Computed values

| Formula | Symmetry | Method | r2SCAN gap without SOC [eV] | experimental value |
|---|---|---|---|---|
| Ag3PaCl8 | C222 | r2SCAN meta-GGA | 1.31 | - |
| Rb6BaBr8 | Fm-3m | r2SCAN meta-GGA | 5.14 | - |
| C5H7N3O4 | P-1 | r2SCAN meta-GGA | 3.34 | - |
| Fr4KLiGa2F12 | R-3m | r2SCAN meta-GGA | 6.90 | - |
| CaGa4O7 | C2/c | r2SCAN meta-GGA | 3.33 | - |
| Hg3TiO2F6 | R-3m | r2SCAN meta-GGA | 1.27 | - |
| K3La2AcTe6 | C2/m | r2SCAN meta-GGA | 2.03 | - |
| LiCuGeF6 | P-31c | r2SCAN meta-GGA | 0.58 | - |
| Tl3SeI | P63/mmc | r2SCAN meta-GGA | 1.36 | - |
| Ag5ScF8 | I-4 | r2SCAN meta-GGA | 1.11 | - |
| RbTl2In3F12 | R-3m | r2SCAN meta-GGA | 4.51 | - |
| layered lithium cobalt dioxide | - | r2SCAN meta-GGA | 1.90 | - |
| Ba2CdSbP | P21/m | r2SCAN meta-GGA | 0.77 | - |
| CsKZn2Cl6 | C2/c | r2SCAN meta-GGA | 4.95 | - |
| 10H-zinc monosulfide | P63mc | r2SCAN meta-GGA | 2.72 | ZnS (β, zincblende, F-43m): band gap = 3.84 eV |
| yttrium(III) fluoride (YF3) | Cmcm | r2SCAN meta-GGA | 8.36 | - |